Simulation summary

Sr2ZnAl6 [No. 12] by r2SCAN -> resistivity ρ at 300 K 23 uOhm cm
ScZrSnN [P63mc], on the lattice of ScTiSnN by r2SCAN -> resistivity ρ at 300 K 16 uOhm cm
Zr3Cu4Ga2 [No. 189] by r2SCAN -> resistivity ρ at 300 K 49 uOhm cm
Sc2SbTe [No. 160] by r2SCAN -> resistivity ρ at 300 K 57 uOhm cm